## triclinic PdAg2GaF6 (P-1), neutral Pd_Ag, supercell size: 30 atoms
r2SCAN results
remark: doubtful: the average over energy may be far from the value at the Fermi level itself, and can even change the other way
near-Fermi-level density of states (DOS, window half-width ≈ 0.4 eV): 0.382 states/eV per atom

## trigonal Ba3Cu4P4 (P-3m1), neutral V_P (4-fold site), supercell size: 33 atoms
r2SCAN+SOC results
near-Fermi-level density of states (DOS, window half-width ≈ 0.4 eV): 0.283 states/eV per atom